First-principles data

Task: estimate the HISS result for Si dangling-bond defect of the Si_2O≡Si type near the interface of SiO₂ on Si(001) (1.2 Å into the Si from interface 1, total charge 0, reaction: Si-Cl + H2O → Si-OH + HCl) (remark: one path at one site in one model; an end point may not be fully relaxed; not checked against measurements).
Answer: E_rel of the initial state (ref. charge-neutral passivated site alone and free H₂O) -0.36 eV, saddle-point energy measured from the neutral passivated site and a gas-phase H₂O molecule at infinite separation 0.86 eV and relative energy of the final state (zero = neutral passivated site alone + H₂O gas) 0.77 eV

Q: What does DFT (r2SCAN) give for a Si₂Ge-back-bonded Ge dangling bond near the interface of SiO₂ with strain-free Si₀.₂₅Ge₀.₇₅(001) (0.9 Å into the Si0.25Ge0.75 from interface 1, total charge 0, reaction: Ge-H + H2O → Ge-OH + H2) (remark: one path at one site in one model; an end point may not be fully relaxed; the reactants have a lower arrangement; not checked against measurements)?
A: The E_rel of the initial state (ref. charge-neutral passivated site alone and free H₂O) is -0.19 eV.

Task: estimate the DFT (r2SCAN) result for a Si dangling bond (backed by three O) near the interface of SiO2 on Si0.75Ge0.25(110) strained to Si (4.3 Å into the amorphous SiO2 from interface 2, total charge 0, reaction: Si-H + H2O → Si-OH + H2) (remark: one path at one site in one model; may include a change elsewhere in the stack; not checked against measurements).
Answer: E_rel of the initial state (ref. charge-neutral passivated site alone and free H₂O) 0.33 eV, saddle-point energy measured from the neutral passivated site and a gas-phase H₂O molecule at infinite separation 1.21 eV and relative energy of the final state (zero = neutral passivated site alone + H₂O gas) -0.91 eV

Task: estimate the DFT (r2SCAN) result for a Si dangling bond (backed by two Si and one Ge, a centre of the Pb family) near the interface of SiO₂ on Si₀.₅Ge₀.₅(001) pseudomorphic to Si (0.9 Å into the Si0.5Ge0.5 from interface 1, total charge 0, reaction: Si-H + H2O → Si-OH + H2) (remark: one path at one site in one model; the reactants have a lower arrangement; not checked against measurements).
Answer: E_rel of the initial state (ref. charge-neutral passivated site alone and free H₂O) -0.02 eV